Computed values

Sr3Ta6Si4O26 [P-62m] / r²SCAN / modulus of rigidity (G): 77 GPa / Young modulus: 182 GPa
Fe17Ti11O42 [P1, #1] / r2SCAN+U / formation enthalpy: -2.4 eV atom⁻¹
Mn3Co4Al [Im-3m, #229] / r²SCAN / modulus of rigidity (G): 124 GPa / Young modulus: 309 GPa
FeCo4Al3 [P4/mmm, #123], (104) surface plane / r²SCAN / surface energy: 2.4 J/m²